DFT results

Task: estimate the HSE06 with spin-orbit coupling result for InGaSnGe₂Te [Pmma].
Answer: E_inv (HSE06, negative for inverted bands) -0.56 eV